Computed values

one Ir atom on unsupported monolayer 1H-MoS2 with a 21.8° tilt boundary of pentagon-heptagon pairs, S-S bonded (TS for passing through the sheet) was studied in r2SCAN+rVV10 (remark: the path didn't fully converge), where its atom–sheet distance, measured from the sheet's mid-plane equals 0.59 Å, its Ir Bader charge equals 0.13 e, its d_min(Ir–S) equals 2.26 Å, its d_min(Ir–Mo) equals 2.65 Å and its distortion energy of the sheet equals 2.72 eV. single Li atom on unsupported 1H-phase WSe2 monolayer with a pore left by removing one W and its full shell of six Se (at its adsorption site) was studied in r2SCAN+rVV10 (remark: this method missed its lab check), where its atom–sheet distance, measured from the sheet's mid-plane equals 1.11 Å. Within r2SCAN+rVV10, single Bi atom on freestanding 1T-TiS2 monolayer with two S vacancies at nearest sites on opposite faces (at its adsorption site) (remark: this method missed its lab check) is found to have an atom–sheet distance, measured from the sheet's mid-plane of 2.08 Å. one Pd atom on free-standing graphene with a divacancy whose 4 rim atoms are each terminated by one H (at its adsorption site) was studied in r2SCAN+rVV10 (remark: this method missed its lab check), where its atom–sheet distance, measured from the sheet's mid-plane equals 2.22 Å. one Ca atom on free-standing monolayer 1H-TaS2 with one Ta vacancy (where it lands) was studied in rev-vdW-DF2 (remark: the same calculation in r2SCAN+rVV10 missed its lab check), where its atom–sheet distance, measured from the sheet's mid-plane equals 3.18 Å. Within r2SCAN+rVV10, single Sc atom on suspended graphene with a one-ring pore (six C atoms removed) and N substituted at its 6 rim sites (at its adsorption site) (remark: this method missed its lab check) is found to have an atom–sheet distance, measured from the sheet's mid-plane of 0.00 Å. Within r2SCAN+rVV10, one cesium atom on an unsupported 1H-MoS2 monolayer with two neighbouring columns of sulfur removed (TS for passing through the sheet) is found to have an atom–sheet distance, measured from the sheet's mid-plane of 0.00 Å, a Cs Bader charge of 0.66 e, a μ_Cs (Hirshfeld) of 0.01 Bohr magnetons, a total magnetic moment of 1 Bohr magnetons, a d_min(Cs–Mo) of 2.69 Å and a d_min(Cs–S) of 3.21 Å. Within r2SCAN+rVV10, one Zn atom on free-standing pristine monolayer GaSe (where it lands) (remark: this method missed its lab check) is found to have an atom–sheet distance, measured from the sheet's mid-plane of 5.32 Å. one Ag atom on free-standing pristine monolayer h-BN, at 2% biaxial tension (at the transition state for passing through) was studied in r2SCAN+rVV10, where its atom–sheet distance, measured from the sheet's mid-plane equals 0.19 Å, its Ag Bader charge equals 0.34 e, its μ_Ag (Hirshfeld) equals 0.23 Bohr magnetons, its total magnetic moment equals 1 Bohr magnetons, its d_min(Ag–B) equals 2.03 Å and its d_min(Ag–N) equals 2.03 Å. one rhenium atom on a free-standing graphene sheet with a 21.8° tilt boundary of 5- and 7-membered carbon rings (TS for passing through the sheet) was studied in r2SCAN+rVV10, where its atom–sheet distance, measured from the sheet's mid-plane equals 0.24 Å, its Re Bader charge equals 1.35 e, its μ_Re (Hirshfeld) equals 0.00 Bohr magnetons, its total magnetic moment equals 0 Bohr magnetons, its d_min(Re–C) equals 1.89 Å and its distortion energy of the sheet equals 11.04 eV. Within r2SCAN+rVV10, a lone Nb atom on a free-standing graphene membrane with a divacancy, 4 of its perimeter carbon atoms being replaced by O (TS for passing through the sheet) is found to have an atom–sheet distance, measured from the sheet's mid-plane of 0.19 Å, a Nb Bader charge of 1.66 e, a μ_Nb (Hirshfeld) of 1.62 Bohr magnetons, a total magnetic moment of 3 Bohr magnetons, a d_min(Nb–O) of 1.93 Å and a d_min(Nb–C) of 2.10 Å. Within r2SCAN+rVV10, one Pt atom on free-standing pristine monolayer 1T-PtSe2 (at the transition state for passing through) is found to have an atom–sheet distance, measured from the sheet's mid-plane of 0.43 Å, a Pt Bader charge of -0.02 e, a μ_Pt (Hirshfeld) of 0.00 Bohr magnetons, a total magnetic moment of 0 Bohr magnetons, a d_min(Pt–Se) of 2.38 Å and a shortest Pt–Pt interatomic distance of 2.58 Å. Within r2SCAN+rVV10, one Zr atom on free-standing monolayer 1T-HfS2 with two S vacancies, one in each face and as close as they can be (at the transition state for passing through) is found to have an atom–sheet distance, measured from the sheet's mid-plane of 0.58 Å, a Zr Bader charge of 1.61 e, a d_min(Zr–S) of 2.44 Å, a d_min(Zr–Hf) of 3.01 Å and a distortion energy of the sheet of 3.32 eV. a single Ag adatom on free-standing pristine monolayer 1H-MoS2 under 4% biaxial tensile strain (TS for passing through the sheet) was studied in r2SCAN+rVV10, where its atom–sheet distance, measured from the sheet's mid-plane equals 0.00 Å, its Ag Bader charge equals 0.24 e, its μ_Ag (Hirshfeld) equals 0.03 Bohr magnetons, its total magnetic moment equals 1 Bohr magnetons, its d_min(Ag–S) equals 2.43 Å and its d_min(Ag–Mo) equals 2.56 Å. one W atom on free-standing monolayer 1H-MoS2 with two S vacancies, one in each face and as close as they can be, at 4% biaxial tension (where it lands) was studied in r2SCAN+rVV10 (remark: this method missed its lab check), where its atom–sheet distance, measured from the sheet's mid-plane equals 1.30 Å. Within r2SCAN+rVV10, one W atom on free-standing pristine monolayer 1H-WSe2, at 6% biaxial tension (at its deepest site) is found to have an atom–sheet distance, measured from the sheet's mid-plane of 0.00 Å, a W Bader charge of 0.97 e, a μ_W (Hirshfeld) of 0.02 Bohr magnetons, a total magnetic moment of 0 Bohr magnetons, a d_min(W–Se) of 2.55 Å and a shortest W–W interatomic distance of 2.63 Å.